Calculated properties

r2SCAN predicts that rhombohedral GaZnAg2Sc4 (R-3m) has a Vzz(Ag) of 0.40 ×10²¹ V/m², an EFG asymmetry parameter η at the Ag site of 0.00, a Vzz(Zn) of -0.21 ×10²¹ V/m², an EFG asymmetry parameter η at the Zn site of 0.00, a Zn quadrupolar coupling magnitude of 0.627 MHz and a frequency of the uppermost Zn NQR line of 0.188 MHz.